[r2SCAN+rVV10 with HSE06 band edges] ordered Mg0.5Zn0.5Se in P-4m2, No. 115, B replacing Se, atomically ordered alloy, growth limit most favourable to defect formation, boron and selenium chemical potentials of 0 and -1.66 eV, respectively, measured from the elements (remark: not checked against measurements): formation energy in the +3 charge state with the Fermi level at the valence band maximum = 1.75 eV, formation energy in the +2 charge state with the Fermi level at the valence band maximum = 2.87 eV, formation energy in the 0 charge state with the Fermi level at the valence band maximum = 4.58 eV, formation energy in the -1 charge state with the Fermi level at the valence band maximum = 6.05 eV, formation energy in the -2 charge state with the Fermi level at the valence band maximum = 8.82 eV
[PBEsol ΔSCF on r2SCAN+rVV10 geometries] Si(100)-(2×1), with one OH and one H on each dimer, and every OH on the same side of the row, Co atom (in C3HCoNO4; bonded to 3 C and N, and to Si of the surface) of reacted Co(CO)3(NO) (turned into C3HCoNO4 (with H from the slab, on Si)), coverage 0.85 per nm² (remark: not checked against measurements; the surface is metastable, as it has a lower form; other products may be lower; less sure for a transition metal in a compound): Co 2p3/2 XPS peak shift on the binding-energy scale (zero at Co bonded to N and 3 C in gas-phase Co(CO)3(NO)) = -3.07 eV
[DFT-HSE06] ordered Hf0.5Zr0.5O2 in Pc, No. 7, N-W pair (N(O)–W(Hf)), polar orthorhombic phase, Hf and Zr in alternate (001) planes, charge -1, spin 1, on the O site with 2 Hf and 2 Zr at a mean 2.19 Å, about C1 symmetry, nucleus: Zr with 6 O at 2.11 to 2.33 Å and 1 N at 2.18 Å, 3.35 Å from the atom with the most spin (remark: hardly checked against measurements for such a metal; the isotropic part lacks core polarization): ⁹¹Zr anisotropic hyperfine coupling constant b (A∥ = a + 2b) = -0.69 MHz
[DFT-PBEsol] hydroxylated (101) face of α-cristobalite SiO2 with 4.9 OH nm⁻² present as single silanols, band of the O-H stretch of hydrogen-bonded OH bonded to Si (one mode per cell) at the reacting site after the step O-HfCl3* + tBuOH → O-HfCl2(OtBu)* + HCl (earlier: HfCl4 binds at O-H and loses Cl as HCl), 1.6 nm² supercell (remark: not checked against measurements; the product may have lower forms; rough, from few k-points): per-cell infrared absorption intensity summed over x and y in the surface plane = 1500 km/mol
[RPBE//rev-vdW-DF2] SiH2Cl2(ads) → SiHCl2(ads) + H(ads) on Mo3Si(110) (Si termination, O precoverage 17.0 nm⁻²), 1.35 nm² surface supercell (remark: the layer has a lower arrangement that the search missed; the barrier may be too high, as the path starts above the reactants' lowest state; the surface itself rearranges; counts from the reactant's rearranged layer; the top may be too high, as its layer is in a higher form than the reactant's; the search may have missed a lower arrangement of the layer; may include a further rebuilding of the surface): transition-state energy referenced to the vapour-phase reactant = 7.44 eV
[DFT-r2SCAN] low-density a-InGaZnO4 model with ρ = 5.24 g·cm⁻³, O atom (bonded to 1 In, 1 Ga and 1 Zn; 3.42 Å from the defect) at an O vacancy with one H 2.6 Å away (charge -1; as H on metal; the missing O was bonded to 2 In and 2 Zn; the metals nearest to the vacant site are In at 1.6 Å, In at 2.0 Å, Zn at 2.2 Å, Zn at 2.3 Å and Ga at 3.4 Å) (remark: not checked against measurements; a learned potential made the glass; metals trap two of the electrons, and in HSE06 such forms are almost never as stable as charge +1; without the cell's charged background, about 0.2 eV higher per unit of positive charge; with the core hole its sign may differ): O 1s binding energy shift in the initial-state approximation, relative to the O mean in the pristine film = -0.69 eV, initial-state O 1s core-level binding energy shift relative to the same atom in the defect-free structure = -0.28 eV
[PBEsol ΔSCF on r2SCAN geometries] Mo(110)/a-Al2O3/Mo(110) MIM structure with 6.2 added oxygen atoms per nm², Mo atom (bonded to 1 O at 2.07 Å and 8 Mo at 2.58 to 3.23 Å; 2.5 Å from the defect's centre; in the electrode's outer plane) at an O vacancy (1.2 Å outside the electrode's outer plane) in a stack (remark: atoms' shifts narrowly missed their lab check; one small model of the interface; the stack has a lower, rebuilt form): Mo 3d5/2 core-electron binding energy (CEBE) from the Fermi level, with one-line calibration to experiment = 228.08 eV, Mo 3d core-level shift relative to the mean binding energy inside the defect-free electrode = -0.05 eV, initial-state contribution to the Mo 3d core-level shift relative to the mean line position inside the electrode without the defect = 0.00 eV, contribution of final-state effects to the molybdenum 3d XPS shift from the mean peak position inside the electrode of the defect-free system = -0.05 eV
[HSE06 ΔSCF on r2SCAN+rVV10 geometries] AlN(0001) with 3/4 ML of F (1 ML = one per top-layer Al atom), surface Al atom (bonded to 3 N; 1.9 Å below the adsorbate-free surface's top heavy atom) beside intact adsorbed InMe3, at a coverage of 1.00/nm² (remark: its lab check passed, but had no case like this; the slab has an unscreened polarization field; partly dissociated, with a bond stretched by over 18%; the slab's own field lowers the top's lines by roughly 0.55 eV against the substrate's; at best metastable, as a reacted form is lower; a bond of the surface opens): Al 2p3/2 binding energy shift relative to the substrate peak = 0.63 eV
[HSE06 on r2SCAN geometries] amorphous GaZnO_x (Ga/Zn = 2/1), Zn atom (with a share of the trapped electrons; neighbours O at 2.01, 2.10 and 2.11 Å; nearest metal Ga at 2.40 Å; 1.58 Å from the defect) at an O vacancy with one H 2.5 Å away (charge -1; as H on metal; the missing O was bonded to 2 Ga and 2 Zn; the metals nearest to the vacant site are Zn at 1.6 Å, Ga at 2.1 Å, Ga at 2.2 Å, Zn at 2.4 Å and Ga at 3.6 Å) (remark: such values missed their lab check; a learned potential made the glass; metals trap two of the electrons): ⁶⁷Zn NMR quadrupolar coupling parameter C_Q = 24.4 MHz, quadrupolar asymmetry parameter η_Q = 0.51
[RPBE on r2SCAN geometries] Al1 Rh1 in Pm-3m, No. 221, Nb diffusion by exchange with a vacancy, on the Rh sublattice, in a pair with one Rh vacancy (remark: the same calculation in r2SCAN missed its lab check; an upper bound): activation energy of diffusion at a fixed vacancy concentration = 3.14 eV
[DFT-r2SCAN] amorphous 1:3:2 indium-gallium-zinc oxide, O atom (bonded to 1 Ga and 2 Zn; to 1 Ga and 3 Zn without the defect; 2.63 Å from the defect) at an O vacancy holding two H (charge +2; as one H on metal and a hydroxyl; the missing O was bonded to 1 Ga and 3 Zn; nearest metals Zn at 1.8 Å, Zn at 1.9 Å, Ga at 2.2 Å, Zn at 2.9 Å and Ga at 3.3 Å) (remark: not checked against measurements; a learned potential made the glass; without the cell's charged background, about 0.2 eV higher per unit of positive charge; with the core hole its sign may differ): O 1s binding energy shift in the initial-state approximation, relative to the O mean in the pristine film = 0.42 eV, initial-state O 1s core-level binding energy shift relative to the same atom in the defect-free structure = 0.17 eV
[optB88-vdW//rev-vdW-DF2] RuCp2 adsorbed on Ru(10-15) precovered with 1.8 (Cp) per nm², 1.69 nm² surface supercell (remark: the same calculation in rev-vdW-DF2 missed its lab check on clean surfaces; an adsorbate's ring lies on the surface, and has nearly left its metal; an adsorbed state may be short-lived; it binds differently on the clean surface): adsorption energy difference from the bare surface (positive if weaker) = 0.82 eV
[DFT-HSE06] Si4O5N2/Si(001), N atom (bonded to 3 Si at 1.69 to 1.94 Å; 4.3 Å from the defect's centre; 1.8 Å into the amorphous Si4O5N2 from the interface) at a Si dangling bond (backed by three Si, a model of the Pb1 centre) with added O (charge -1; 0.2 Å into the Si from the interface) in a stack (remark: one small model of the interface): IAO atomic charge of nitrogen in the electronic ground state = -1.13 e
[HSE06 on r2SCAN geometries] amorphous In-Ga oxide (In:Ga = 1:1), Ga atom (bonded to 5 O at 1.87 to 2.16 Å), defect-free, quenched sample 8 (remark: such values missed their lab check; a learned potential made the glass): ⁷¹Ga C_Q = -17.8 MHz
[rev-vdW-DF2//r2SCAN+rVV10] initially clean W(110) after adsorption of 1.2 I atoms per nm², surface unit cell of 0.85 nm² (remark: r2SCAN+rVV10 missed its lab check on level shifts): work function = 4.58 eV, ΔΦ relative to the unmodified surface = -0.42 eV
[RPBE//r2SCAN+rVV10] bare (110) facet of GaP, etch step (*P)2(*PF)GaF → the surface without it + GaF(g) (GaF leaving; once the site has reacted with 1 F2), surface unit cell of 1.25 nm² (remark: not checked against measurements): overall reaction energy to the desorbed products = 1.86 eV, reaction energy of the product desorption step = 0.47 eV
[RPBE//rev-vdW-DF2] reaction Cu(hfac)(cod)* → Cu(CF3C(O)CC(CF3)O)(cod)* + H* on Al-terminated θ-CuAl2(001) precovered with 1.6 hfac per nm², 1.83 nm² cell, cod: 1,5-cyclooctadiene, hfac: hexafluoroacetylacetonate (remark: the surface itself rearranges; the layer rearranges into a higher form than its reference, and a lower one may exist; an adsorbed state may be short-lived; it may split as it lands; the reactant is unbound in this method, so this means little): E_a from the adsorbed reactant = 2.38 eV
[r2SCAN+rVV10] freestanding (101)-oriented ZrO2 thin film 8 cation layers thick, cut from the ferroelectric orthorhombic Pca2_1 phase, polar c axis, coverage of 1 HF per 37 Å² on each face (remark: not checked against measurements; it may have no barrier to the lower form; only metastable): (d_1,2 − d_bulk)/d_bulk for cation planes numbered from the +P face = -16.7 %, (d_2,3 − d_bulk)/d_bulk for cation planes numbered from the +P face = 7.3 %, (d_3,4 − d_bulk)/d_bulk for cation planes numbered from the +P face = -1.6 %, (d_4,5 − d_bulk)/d_bulk for cation planes numbered from the +P face = 1.6 %, (d_5,6 − d_bulk)/d_bulk for cation planes numbered from the +P face = 0.3 %, (d_6,7 − d_bulk)/d_bulk for cation planes numbered from the +P face = 6.0 %
[transition-state theory on RPBE] one Ag atom adsorbed on the Co(0001) slab with an applied equibiaxial tensile strain of 3% (remark: not checked against measurements; only a scale, as the barrier is under 3 kT): per-path rate constant for hopping in the lowest-barrier direction at 25 °C = 2e+11 s⁻¹, per-path rate constant for hopping in the lowest-barrier direction at 100 °C = 2.7e+11 s⁻¹, per-path rate constant for hopping in the lowest-barrier direction at 250 °C = 3.9e+11 s⁻¹, per-path rate constant for hopping in the lowest-barrier direction at 400 °C = 4.8e+11 s⁻¹
[ωB97M-V/SMD//B3LYP-D4] the intermediate in the aqueous oxidation of the Si-Si bond of Si(OH)3-SiH2CH3 (a cluster model of carbon-doped silicon) by HO2⁻, 3 further explicit waters, etchant at 1 mol/L, multistep oxidation; at this point: adduct: Wiberg bond order (WBO) of the silicon–silicon bond to the leaving group = 0.83, IAO atomic charge at the Si centre = 1.51 e, IAO-derived partial atomic charge on the Si being displaced = 0.51 e
[r2SCAN+rVV10//rev-vdW-DF2] the reaction IrCp(CO)2* + O* → IrCp(CO)* + CO2* on Ir(100) (remark: the same calculation in rev-vdW-DF2 missed its lab check; an adsorbate's ring lies on the surface, and has nearly left its metal; the saddle is only one stage's, and another may be higher; DFT didn't follow the whole path): E_act vs. separately adsorbed reactants = 1.91 eV
[HSE06 ΔSCF on r2SCAN+rVV10 geometries] chlorinated rutile TiO2(110), with 2.6 terminal Cl and 2.6 bridging Cl per nm², surface Cl atom (bonded to Cl and Ti; 0.2 Å above the adsorbate-free surface's top heavy atom) beside reacted F2 (split into 2 × F (on Ti)), coverage 0.87 per nm² (remark: its lab check passed, but had no case like this; other products may be lower; less sure, as electrons probably drifted into a level that the hole pulls down): E_B(Cl 2p3/2) (adsorbate-free surface E_vac = 0, calibrated to one experimental line) = 205.77 eV
[DFT-r2SCAN] SiC in F-43m, in uniaxial strain normal to (100), lateral lattice held: tensile stress (true) at 1.2% extension = 4.94 GPa, tensile stress (true) at 3% extension = 12.2 GPa, tensile stress (true) at 6% extension = 23.9 GPa, tensile stress (true) at 9% extension = 35.0 GPa, tensile stress (true) at 12% extension = 45.4 GPa, tensile stress (true) at 15% extension = 55.1 GPa
[rev-vdW-DF2] the reaction TiCpCl3* → TiCpCl2* + Cl* on Si-terminated C54-TiSi2(111) precovered with 5.1 I per nm², 1.36 nm² cell (remark: this method missed its lab check on clean surfaces' barriers; it binds differently on the clean surface): E_TS(covered) − E_TS(clean), both relative to the gas phase = 0.19 eV
[ωB97X-D3(BJ)] initial complex formed between Ru(OH)Cl(CO)3 and H2O in the gas phase before protolytic cleavage to Ru(OH)2(CO)3 and HCl, in the singlet electronic state: ΔS(298 K, 1 bar) relative to separated reactants = -156.4 J/(mol K), O–H bond length (additional bond between the reactants) = 1.73 angstrom, order of the additional oxygen-hydrogen bond between the two reacting species from Mayer analysis = 0.15, sum of Hirshfeld atomic charges Σq over the fragment from reactant 1 = -0.09 e
[PBE0-D3(BJ) on r2SCAN+rVV10 geometries] amorphous La2O3, reaction La-O + H2O → La-OH + H-O of one molecule with one La-O bond, at one 2.39 Å bond picked for a low product, with the attacked La bonded to 6 O, and the leaving O to 3 La at angles of 105° and 106° to the bond (remark: the same calculation in r2SCAN+rVV10 missed its lab check on reaction energies; a learned potential made the glass; other bonds change too; the search is unsure in glasses with a metal; the molecule falls apart with no barrier; the attacked bond doesn't fully break): Δ_rE relative to the infinitely separated molecule and glass, negative if exoergic = -2.18 eV
[optB88-vdW//rev-vdW-DF2] Al(N(CH3)2)2(EtC5H4) on an Al/Ru-terminated RuAl(110) slab (remark: the same calculation in rev-vdW-DF2 missed its lab check on binding energies; an adsorbate's ring lies on the surface, and has nearly left its metal): harmonic-oscillator adsorption free energy at 10 Pa, 200 °C = -2.22 eV, harmonic-oscillator adsorption free energy at 10 Pa, 300 °C = -1.83 eV, harmonic-oscillator adsorption free energy at 10 Pa, 400 °C = -1.45 eV
[r2SCAN+rVV10//rev-vdW-DF2] HI/Pt(111) (remark: the same calculation in rev-vdW-DF2 missed its lab check on binding energies; some starts fell apart, so it may be short-lived): harmonic-oscillator adsorption free energy at 10 Pa, 200 °C = 0.17 eV, harmonic-oscillator adsorption free energy at 10 Pa, 300 °C = 0.37 eV, harmonic-oscillator adsorption free energy at 10 Pa, 400 °C = 0.58 eV
[LC-ωPBE-D3(BJ)/SMD//B3LYP-D4] attack by two HF(aq) on the SiN_x model cluster Si(NH2)F2-N(SiH3)2 with rupture of the Si–N bond, 3 extra explicit H2O, [preassociated etchant] = 1 M, associative mechanism (remark: this method missed its lab check; the change with temperature is unreliable; rough, as its top isn't a saddle; ωB97M-V's Si-N barriers are far below those from measured etch rates): lg(k/s⁻¹) per bond from Eyring theory at 80 °C and c(preassociated etchant) = 1 mol/L = 5.5
[optB88-vdW//rev-vdW-DF2] RhCl(CO)2(a) → RhCl(CO)(a) + CO(a) on the rhodium (100) surface (remark: the same calculation in rev-vdW-DF2 missed its lab check; it probably has a faster way to split): E_a from the adsorbed reactant = 0.04 eV, transition-state energy referenced to the vapour-phase reactant = -3.94 eV
[r2SCAN+rVV10//rev-vdW-DF2] reaction Cu(acac)2(g) + HCHO(g) → Cu(s) + 2 CH3CCH(g) + 2 CH2CO(g) + CO(g) + 2 H2O(g), acac: acetylacetonate (remark: this method missed its lab check, putting depositions too far uphill): reaction energy from total electronic energies = 6.58 eV, Gibbs free energy change at 200 °C for gaseous reactants and products each at 1 bar = 2.19 eV, Gibbs free energy change at 300 °C for gaseous reactants and products each at 1 bar = 1.36 eV, Gibbs free energy change at 400 °C for gaseous reactants and products each at 1 bar = 0.55 eV
[DFT-HSE06] α-Al2O3, N-Cu pair (N(O)–Cu(i)), charge -1, spin 1/2, about C1 symmetry, nucleus: Al with 5 O at 1.79 to 2.08 Å and 1 Cu at 2.12 Å, with the most spin (remark: this charge is never the stable one; the isotropic part lacks core polarization): aluminum-27 A-tensor principal value closest to zero = 1091 MHz, intermediate-magnitude principal value of the ²⁷Al hyperfine tensor = 1091 MHz, aluminum-27 A-tensor principal value with the largest magnitude = 1182 MHz